Calculated properties

[DFT-r2SCAN] ScCu4Al (F-43m, cubic): mean interband ε2 from 800 to 2500 nm = 59
[DFT-HSE06] Na2NpSnO6 (P21/c, monoclinic): calculated band gap = 3.42 eV